DFT results

1. monoclinic Na3Ag2Cl5 in C2/m: PBE0@PBE calculated E_g 4.8 eV
2. monoclinic ordered Ge0.125Si0.875C in Pm: TPSS directional harmonic mean hole mass ⟨1/m_h*⟩⁻¹ 0.667 m0
3. hexagonal Be5Sc in P6/mmm, -1% biaxial strain in the (0001) plane: r²SCAN calculated E_g 0.0 eV
4. pyrargyrite (Ag3SbS3) in R3c: PBE directional harmonic mean hole mass ⟨1/m_h*⟩⁻¹ 0.559 m0
5. rock-salt cesium fluoride in Fm-3m, at 3 GPa: LDA CBM effective mass 0.91 m0
6. monoclinic Ge2Sb4SeTe7 in Cm, -0.8% uniaxial strain along [010]: rVV10 cell volume per atom 32 Å³ per atom
7. tetragonal NiGaZn2 in P4/mmm, +1.5% biaxial strain in the (001) plane: PBE strain perpendicular to the (001) plane -2.387 %
8. trigonal BAlN2 in P3m1: GW (G0W0@PBE) calculated E_g 5.6 eV